compound & system & theory & remark & ΔE‡ from the separately adsorbed reactants [eV] \\
\hline
reaction Ru(acac)2* + O* → Ru(acac)* + CH3C(O)2CHC(CH3)O* on Ru(0001) & acac: acetylacetonate & RPBE//rev-vdW-DF2 & only an estimate, as no saddle converged & 1.91 \\